DFT results

We ran r2SCAN on RbSc2TlSe4 in P-6m2 and found that its hole eff. mass (directional harmonic avg.) is 0.602 m_e.